{"formula": "tetragonal MoO2", "case": "3d core orbital of molybdenum, reference: molybdenum, in space group 229", "xc": "r²SCAN", "binding energy from the Fermi level [eV]": 229.70, "binding energy shift [eV]": 1.80, "initial state part of the shift [eV]": 1.11, "screening part of the shift [eV]": 0.68}
{"formula": "sigma-Ta2Al", "sg": "P42/mnm", "case": "Al 2p core level, reference: aluminium, in space group 225", "xc": "r²SCAN", "binding energy from the Fermi level [eV]": 71.63, "binding energy shift [eV]": -1.07, "initial state part of the shift [eV]": -1.45, "screening part of the shift [eV]": 0.38}
{"formula": "NiPdSi2 (nickel palladium silicide)", "sg": "No. 11", "case": "2p core orbital of silicon, reference: silicon, in space group 227", "xc": "r²SCAN", "binding energy from the Fermi level [eV]": 99.47, "binding energy shift [eV]": 0.68, "initial state part of the shift [eV]": 1.12, "screening part of the shift [eV]": -0.44}
{"formula": "Mg-Al compound Mg6Al7", "sg": "No. 166", "case": "2p3/2 core orbital of magnesium", "xc": "HSE", "binding energy from the Fermi level [eV]": 49.77}
{"formula": "NbReSi (niobium rhenium silicide)", "sg": "No. 189", "case": "3d5/2 core orbital of niobium", "xc": "HSE", "binding energy from the Fermi level [eV]": 202.52}
{"formula": "La-Ni-In compound La2Ni2In", "sg": "No. 127", "case": "2p core orbital of nickel, reference: NiAl, in space group 221", "xc": "r²SCAN", "binding energy from the Fermi level [eV]": 852.14, "binding energy shift [eV]": -0.66, "initial state part of the shift [eV]": -0.56, "screening part of the shift [eV]": -0.10}
{"formula": "Mn2Co21B6 (manganese cobalt boride)", "sg": "No. 225", "case": "1s core orbital of boron, reference: ZrB2, in space group 191", "xc": "r²SCAN", "binding energy from the Fermi level [eV]": 187.30, "binding energy shift [eV]": -0.60, "initial state part of the shift [eV]": -0.25, "screening part of the shift [eV]": -0.35}
{"formula": "WTe2", "sg": "Pmn21", "case": "W 4f core level, reference: tungsten, in space group 229", "xc": "r²SCAN", "binding energy from the Fermi level [eV]": 31.39, "binding energy shift [eV]": -0.01, "initial state part of the shift [eV]": 0.13, "screening part of the shift [eV]": -0.15}
{"formula": "Y2C electride", "case": "3d core orbital of yttrium, reference: yttrium, in space group 194", "xc": "r²SCAN", "binding energy from the Fermi level [eV]": 155.53, "binding energy shift [eV]": -0.27, "initial state part of the shift [eV]": -0.66, "screening part of the shift [eV]": 0.39}
{"formula": "A15 Mo3Ge", "sg": "Pm-3n", "case": "Mo 3d core level, reference: molybdenum, in space group 229", "xc": "r²SCAN", "binding energy from the Fermi level [eV]": 227.75, "binding energy shift [eV]": -0.15, "initial state part of the shift [eV]": -0.02, "screening part of the shift [eV]": -0.13}
{"formula": "AlB2-type VB2", "sg": "No. 191", "case": "1s core orbital of boron, reference: ZrB2, in space group 191", "xc": "r²SCAN", "binding energy from the Fermi level [eV]": 188.24, "binding energy shift [eV]": 0.34, "initial state part of the shift [eV]": 0.35, "screening part of the shift [eV]": -0.01}
{"formula": "TiRu7O16", "sg": "Immm", "case": "Ti 2p core level, reference: titanium, in space group 194", "xc": "r²SCAN", "binding energy from the Fermi level [eV]": 455.40, "binding energy shift [eV]": 1.60, "initial state part of the shift [eV]": 1.44, "screening part of the shift [eV]": 0.16}